DFT results

Calculations on the (110) surface of Ir2Co3 (I4/mmm) (5.6 Å film) with DFT-r2SCAN (remark: doubtful) yield a work function Φ of 5.04 eV.
Calculations on neutral Si$_{Cu}$ in wurtz-stannite MnCu$_{2}$SiS$_{4}$ (simulation box of 32 atoms) with DFT-HSE06 yield a theoretical largest gap near E$_{F}$ of 1.764 eV, a theoretical gap between the highest occupied and lowest unoccupied levels of 1.764 eV, a net magnetic moment of the simulation cell (spin only) of 19 μB and a highest spin moment of any atom of 4.441 μB.
Calculations on Ga$_{Au}$ (site 1 of 3) in Au$_{5}$YMg$_{4}$ (P4/mmm) (1 of 20 replaced) with DFT-r2SCAN yield a substitution energy of 0.87 eV.
Calculations on Pt$_{8}$Nb(001) surface (I4/mmm) (thickness t = 7.8 Å) with DFT-r2SCAN yield a density of states N(E) averaged over approximately E$_{F}$ ± 0.2 eV of 1.017 states/eV per atom.
Calculations on WK$_{3}$S$_{4}$(001) surface (I$\bar{4}$3m) (thickness t = 15.2 Å) with DFT-PBEsol yield a specific surface energy of 0.23 J m-2.
Calculations on La$_{W}$ in Al$_{5}$W (P6$_{3}$22) (1 of 8 replaced) with DFT-r2SCAN yield a lattice constant a of 4.922 Å, a lattice parameter c of 8.973 Å, a ⟨d$_{NN}$⟩ (dopant site, 12-fold coordination) of 2.955 Å and a relative change in mean atomic volume of 3.828 %.
Calculations on a neutral Ni-on-Al antisite (13-fold site) in NiAl4 (I4/mmm) (45-atom cell) with DFT-PBEsol yield a density of states N(E) averaged over approximately E$_{F}$ ± 0.4 eV of 0.391 states/eV per atom.
Calculations on TaTi$_{2}$Si$_{6}$(001) surface (C222) (thickness t = 13.1 Å) with DFT-HSE06 (remark: doubtful: it includes the strain energy of another functional's geometry) yield a specific surface energy of 2.27 J m-2.
Calculations on Zn$_{2}$MoTi$_{2}$Zr (Cmmm) with DFT-PBEsol yield a polycrystalline longitudinal sound velocity of 5.119 km/s, a speed of sound (shear waves, polycrystal) of 2.415 km/s and a Debye temperature (elastic) of 320.2 K.
With DFT-PBEsol, we obtain for the (11-20) surface of BaVRuO6 (P312) (10.2 Å film) (remark: not the ground state) a magnetization M of 0.11 μB/atom.
With DFT-r2SCAN, we obtain for a sheet of copper(III) fluoride a theoretical largest gap near E$_{F}$ of 1.765 eV.
Calculations on Cl substituting for O (site 3 of 4) in Ca3Mn2O7 (Cmc21) (1 in 28) with r²SCAN+rVV10 (remark: not the ground state; doubtful: it includes the strain energy of another functional's geometry) yield a substitution energy of 3.19 eV.
With DFT-PBEsol, we obtain for a (100) film of LaZnAs2 (about 8 Å thick (on the ordered crystal's own axes)) a theoretical E$_{gap}$ of 0.00 eV.
Calculations on AlIr$_{2}$Mo (P4/mmm) with r²SCAN+SOC yield an average volume per atom of 14.1 A^3/atom.
Calculations on KCsSiH$_{6}$(110) surface (F$\bar{4}$3m) (thickness t = 11.4 Å) with DFT (LDA) yield a CBM depth below vacuum of 2.46 eV.
Calculations on InAg$_{4}$Au(100) surface (Cmmm) (thickness t = 6.1 Å) with BEEF-vdW (remark: doubtful: it includes the strain energy of another functional's geometry) yield a specific surface energy of 0.75 J m-2.